Al4CON2 (I-42m) was studied in r2SCAN meta-GGA, where its mean electron effective mass equals 0.42 m_e. Within r2SCAN meta-GGA, SrRhGeSi2 (I4mm) is found to have an interband ε2 (0.5 eV) of 79, an interband ε2 (0.75 eV) of 63, an interband ε2 (1 eV) of 49, an interband ε2 (1.25 eV) of 41, an interband ε2 (1.5 eV) of 28 and an interband ε2 (2 eV) of 11. Within r2SCAN meta-GGA, BiGaO3 (Cm) (remark: elastically unstable) is found to have an elastic constant (C11) of 237 GPa, an elastic constant (C12) of 30.2 GPa, an elastic constant (C13) of 58.7 GPa, an elastic constant (C22) of 261 GPa, an elastic constant (C23) of 60.4 GPa and an elastic constant (C33) of 121 GPa. Within r2SCAN+rVV10 shifted to the HSE06 gap, Ba2Ca2BiSbS (I4mm) is found to have a computed onset above band gap of 0.02 eV, an onset of direct absorption at 10 per μm of 1.97 eV, a direct absorption at 589 nm of 13 per μm and an efficiency of an ideal solar cell 0.5 μm thick by direct absorption of 30.3 %. Within r2SCAN meta-GGA, Ca2Zn4GaSi3 (P-4m2) is found to have a states at the Fermi level per eV per atom of its element (Ca 3d) of 0.17, a states at the Fermi level per eV per atom of its element (Zn 3d) of 0.011, a states at the Fermi level per eV per atom of its element (Ga 4s) of 0.084, a states at the Fermi level per eV per atom of its element (Ga 4p) of 0.23 and a states at the Fermi level per eV per atom of its element (Si 3p) of 0.25. Within r2SCAN+rVV10, MnAt2 (P-3m1) is found to have a net magnetic moment of 0.0 μB/atom. Y5Al3 (I4/mcm) was studied in r2SCAN meta-GGA, where its plasma frequency equals 1.89 eV, its rms Fermi velocity equals 2.35 ×10⁵ m/s, its resistivity times mean free path equals 35.2 ×10⁻¹⁶ Ω m², its lowest plasma frequency equals 1.43 eV, its highest plasma frequency equals 2.09 eV and its resistivity times mean free path along best axis equals 29.3 ×10⁻¹⁶ Ω m². RbGdFeO3 (P21/m) was studied in r2SCAN+U, where its nearest neighbours (Fe–O) equals 1.96 Å, its nearest neighbours (Gd–O) equals 2.32 Å and its nearest neighbours (Rb–O) equals 3.02 Å. Within r2SCAN+rVV10, C4H12F2Ga2N2O8P2 (P-1) is found to have an elastic constant (C44) of 23.3 GPa, an elastic constant (C55) of 24.5 GPa, an elastic constant (C66) of 26.2 GPa, an elastic constant (C14) of 2.8 GPa, an elastic constant (C15) of -3.6 GPa and an elastic constant (C16) of -3.6 GPa. C24H18BrCo2KO8 (P-1) was studied in r2SCAN+rVV10, where its electron density of states mass equals 3.3 m_e, its effective density of conduction states at 300 K equals 1.5e+20 per cm³, its distance to the next conduction band equals 0.10 eV, its hole density of states mass equals 22 m_e, its effective density of valence states at 300 K equals 2.7e+21 per cm³ and its distance to the next valence band equals 0.00 eV. Within HSE06 hybrid DFT, BaPdAuGaSn (P4/nmm) is found to have a computed band gap of 0.0 eV. Within r2SCAN meta-GGA, YScNi (C2/m) is found to have a net magnetic moment of 0.1 μB/atom. SnSb2F8 (C2/m) was studied in r2SCAN+rVV10 shifted to the HSE06 gap, where its onset of direct absorption at 1 per μm equals 4.45 eV, its computed onset above band gap equals 0.02 eV, its onset of direct absorption at 10 per μm equals 4.95 eV, its direct absorption at 589 nm equals 0.00 per μm and its efficiency of an ideal solar cell 0.5 μm thick by direct absorption equals 0.0 %. Within r2SCAN meta-GGA, Sc2Ti4Al3N3 (C2/c) is found to have a shear modulus of 109 GPa, a Young's modulus of 260 GPa, a Poisson ratio of 0.20, a density of 4.00 g/cm³, a hydrostatic bulk modulus of 144 GPa and a universal anisotropy index of 0.08. Within r2SCAN meta-GGA, La2NiAl10 (I4/mmm) is found to have a colour CIELAB (L*) of 82, a colour CIELAB (a*) of 0.00, a colour CIELAB (b*) of 3 and a colour CIELAB (C*) of 3. Within r2SCAN+rVV10, ordered W0.5Mo0.5Se2 (P-6m2) is found to have a field gradient Vzz (W) of -17.5 ×10²¹ V/m², a field gradient's asymmetry (W) of 0.00, a field gradient Vzz (Mo) of -7.11 ×10²¹ V/m², a field gradient's asymmetry (Mo) of 0.00, a quadrupole coupling size (Mo) of 3.78 MHz and a highest NQR line (Mo) of 1.13 MHz. Y7GaS5 (Cmcm) was studied in r2SCAN meta-GGA, where its resistivity times mean free path along worst axis equals 34.8 ×10⁻¹⁶ Ω m². LaZn2Al6 (P4/mmm) was studied in r2SCAN meta-GGA, where its resistivity times mean free path along worst axis equals 18.4 ×10⁻¹⁶ Ω m². Within r2SCAN meta-GGA, Ba3Ag4Sn2 (C2/m) is found to have an interband ε2 (0.5 eV) of 67, an interband ε2 (0.75 eV) of 35, an interband ε2 (1 eV) of 19, an interband ε2 (1.25 eV) of 15, an interband ε2 (1.5 eV) of 24 and an interband ε2 (2 eV) of 11. Th2Se3 (Pnma) was studied in r2SCAN+rVV10, where its electrons per atom (filled shells, Th 6d) equals 2.6, its electrons per atom (filled shells, Th 5f) equals 0.6, its band centre from the Fermi level (filled shells, Th 5f) equals -2.78 eV, its electrons per atom (filled shells, Se 4p) equals 4.4 and its band centre from the Fermi level (filled shells, Se 4p) equals -4.39 eV. Within r2SCAN meta-GGA, Rb3TcF8 (P63mc) is found to have a nearest neighbours (Tc–F) of 1.92 Å and a nearest neighbours (Rb–F) of 2.78 Å. Within r2SCAN meta-GGA, CuMgZnF6 (P42nm) is found to have a nearest neighbours (Cu–F) of 1.93 Å, a nearest neighbours (Mg–F) of 1.94 Å and a nearest neighbours (Zn–F) of 1.97 Å. Au3In2Sb (Immm) was studied in r2SCAN meta-GGA, where its states at Fermi level with spin-orbit coupling equals 0.39 per eV per atom. TaFeOsGa (F-43m) was studied in r2SCAN meta-GGA, where its formation energy equals -0.3 eV/atom.